We ran GLLB-SC on trigonal TiO2 (P3221, No. 154) (remark: doubtful) and found that its hole mass (harmonic mean over directions) is 2.078 m_e. In the lab, TiO2 (anatase, I41/amd) shows a hole mass of 0.8 m_e. We ran LDA on a two-dimensional structure of Bi2S3 (remark: doubtful) and found that its hole mass (harmonic mean over directions) is 0.835 m_e. We ran PBEsol on orthorhombic SnSiO4 (Fmmm, No. 69) (on the lattice of GeSiO4) (remark: doubtful) and found that its hole mass (harmonic mean over directions) is 1.591 m_e. We ran PBEsol on monoclinic In2GaYN4 (Pm, No. 6) (at 1.5 GPa) and found that its hole mass (harmonic mean over directions) is 1.879 m_e. We ran PBEsol on wurtzite SiC and found that its hole mass (harmonic mean over directions) is 0.725 m_e. Experimentally, SiC (α, P63mc) has a hole mass of 1 m_e (weighted average). When PbSnS3 (R3m) is calculated with PBE (remark: doubtful: the gap is so narrow that the bands may be inverted), the hole mass (harmonic mean over directions) is 1.025 m_e. When orthorhombic SnPbHf2O6 (Amm2, No. 38) (+1% biaxial strain in the (010) plane) is calculated with PBE, the hole mass (harmonic mean over directions) is 0.619 m_e. When rhombohedral YAlO3 (R32, No. 155) (+1.2% uniaxial strain along [1-100]) is calculated with WC (remark: doubtful), the hole mass (harmonic mean over directions) is 1.679 m_e. We ran r2SCAN on cubic La2O3 (Ia-3, No. 206) and found that its hole mass (harmonic mean over directions) is 1.800 m_e. We ran PBEsol on tetragonal Pb2ZrTiO6 (P4/mmm, No. 123) and found that its hole mass (harmonic mean over directions) is 0.432 m_e. We ran PBE on monoclinic YSc3Al2N6 (C2, No. 5) (-1% biaxial strain in the (001) plane) and found that its hole mass (harmonic mean over directions) is 0.421 m_e, its energy relative to the unstrained cell is 3.316 meV/atom and its mean in-plane stress, positive in tension is -4.830 GPa. When wurtzite CdTe (+3% biaxial strain in the (0001) plane, other dimensions held) is calculated with revPBE, the hole mass (harmonic mean over directions) is 0.127 m_e, the energy relative to the unstrained cell is 14.55 meV/atom and the mean in-plane stress, positive in tension is 1.955 GPa. As measured, unstrained CdTe (zincblende, F-43m) has a hole mass of 0.66 m_e. We ran LDA on Cd3Zn3S5Se (Cm) and found that its hole mass (harmonic mean over directions) is 0.298 m_e. We ran optB88-vdW on SrMg2SnH8 (P-3m1) and found that its hole mass (harmonic mean over directions) is 0.707 m_e. When monoclinic Mg2CdCaO4 (Cm, No. 8) is calculated with r2SCAN, the hole mass (harmonic mean over directions) is 2.541 m_e. We ran PBE on tetragonal Cd5Se2Te3 (I-4m2, No. 119) (at 3 GPa) and found that its hole mass (harmonic mean over directions) is 0.153 m_e.